| Crystal | Symmetry | Functional | Result | lab value |
|---|---|---|---|---|
| V$_{2}$W$_{3}$O$_{14}$ | Pmmn | r2SCAN+D4 | D$_{calc}$ 5.81 g cm⁻³; energy above the lowest-energy combination of other phases 19 meV per atom | - |
| Li2MgHfO4 | P2/c | r²SCAN | D$_{calc}$ 5.89 g cm⁻³; energy above the lowest-energy combination of other phases 5 meV per atom; cohesive energy 5.82 eV/atom | - |
| LiNd3CuTi(SO4)4(TeO3)4 | P1 | r2SCAN+U | D$_{calc}$ 4.68 g cm⁻³ | - |
| Ga$_{2}$C$_{4}$H$_{12}$Te$_{2}$IBr | P1 | r²SCAN | D$_{calc}$ 3.07 g cm⁻³; energy above the lowest-energy combination of other phases 22 meV per atom; cohesive energy 3.55 eV/atom | - |
| Pa4N5Te3 | Cmcm | r²SCAN | D$_{calc}$ 9.43 g cm⁻³; energy above the lowest-energy combination of other phases 18 meV per atom; cohesive energy 6.41 eV/atom; DOS at E$_{F}$ 0.29 per eV per atom | - |
| Li$_{11}$Mg$_{2}$Ga$_{5}$Al$_{6}$O$_{24}$ | C2/m | r²SCAN | D$_{calc}$ 4.17 g cm⁻³; energy above the lowest-energy combination of other phases 29 meV per atom; cohesive energy 5.22 eV/atom | - |
| Na$_{2}$ZnTiSe$_{4}$ | I-42m | r2SCAN+rVV10 | D$_{calc}$ 4.35 g cm⁻³; energy above the lowest-energy combination of other phases 80 meV per atom; cohesive energy 3.60 eV/atom | - |
| Cs2Zr7Ta2C6Bi4 | P-1 | r²SCAN | D$_{calc}$ 7.71 g cm⁻³; energy above the lowest-energy combination of other phases 76 meV per atom; cohesive energy 6.07 eV/atom; DOS at E$_{F}$ 0.39 per eV per atom | - |
| LuSc$_{22}$MoSe$_{24}$S$_{24}$ | P1 | HSEsol | D$_{calc}$ 4.32 g cm⁻³; energy above the lowest-energy combination of other phases 69 meV per atom | - |
| Nb$_{5}$V$_{7}$O$_{30}$ | Pm | r2SCAN+rVV10 | D$_{calc}$ 4.02 g cm⁻³; energy above the lowest-energy combination of other phases 53 meV per atom; cohesive energy 6.31 eV/atom | - |
| Co$_{4}$Si$_{2}$BP | P1 | r²SCAN | D$_{calc}$ 7.02 g cm⁻³; cohesive energy 4.99 eV/atom; DOS at E$_{F}$ 0.146 per eV per atom | - |
| Ac$_{2}$CuO$_{4}$ | P4/nmm | r²SCAN | D$_{calc}$ 9.08 g cm⁻³; energy above the lowest-energy combination of other phases 22 meV per atom; cohesive energy 5.99 eV/atom | - |
| RbHf$_{4}$Ta$_{2}$N$_{9}$ | Cmcm | r²SCAN | D$_{calc}$ 8.24 g cm⁻³; energy above the lowest-energy combination of other phases 41 meV per atom; cohesive energy 6.87 eV/atom | - |
| Nb$_{3}$Cu$_{2}$Pb$_{2}$ | I4/mmm | r²SCAN | D$_{calc}$ 9.72 g cm⁻³; energy above the lowest-energy combination of other phases 109 meV per atom; cohesive energy 4.58 eV/atom; DOS at E$_{F}$ 0.60 per eV per atom | - |
| TaMoN$_{2}$ | P-6m2 | r²SCAN | D$_{calc}$ 12.11 g cm⁻³; energy above the lowest-energy combination of other phases 116 meV per atom; cohesive energy 6.63 eV/atom; DOS at E$_{F}$ 0.44 per eV per atom | - |
| Hf$_{7}$Rh$_{2}$B$_{11}$ | Pmmm | r²SCAN | D$_{calc}$ 11.79 g cm⁻³; energy above the lowest-energy combination of other phases 19 meV per atom; cohesive energy 7.21 eV/atom; DOS at E$_{F}$ 0.19 per eV per atom | - |
| Ag$_{4}$SnGe$_{3}$P$_{4}$H$_{12}$I$_{8}$Br$_{4}$ | P1 | HSE06 | D$_{calc}$ 3.62 g cm⁻³; energy above the lowest-energy combination of other phases 1 meV per atom | - |
| Sr6Mg2Sb2Te5 | R-3m | r2SCAN+rVV10 | D$_{calc}$ 4.62 g cm⁻³; energy above the lowest-energy combination of other phases 31 meV per atom; cohesive energy 3.87 eV/atom | - |
| L12 GdAl$_{3}$ | - | r²SCAN | D$_{calc}$ 5.11 g cm⁻³; energy above the lowest-energy combination of other phases 36 meV per atom; cohesive energy 4.12 eV/atom; DOS at E$_{F}$ 0.27 per eV per atom | GdAl3 (hexagonal, P63/mmc): density 4.96 g/cm³ |
| Zn$_{2}$PI | I-42d | r²SCAN | D$_{calc}$ 4.66 g cm⁻³; energy above the lowest-energy combination of other phases -12 meV per atom; cohesive energy 2.35 eV/atom | - |
| Mg7MoSn8Sb16 | P-4 | r2SCAN+rVV10 | D$_{calc}$ 4.82 g cm⁻³; energy above the lowest-energy combination of other phases 102 meV per atom; cohesive energy 2.94 eV/atom | - |
| RbHf$_{7}$Zr$_{2}$N$_{10}$ | R-3m | r²SCAN | D$_{calc}$ 10.99 g cm⁻³; cohesive energy 7.03 eV/atom; DOS at E$_{F}$ 0.133 per eV per atom | - |
| PdH$_{2}$TeO$_{6}$ | P1 | r2SCAN+rVV10 | D$_{calc}$ 5.25 g cm⁻³; energy above the lowest-energy combination of other phases 58 meV per atom; cohesive energy 3.69 eV/atom | - |
| PtSO$_{4}$ | Pccm | r²SCAN | D$_{calc}$ 5.99 g cm⁻³; energy above the lowest-energy combination of other phases 24 meV per atom; cohesive energy 4.29 eV/atom | - |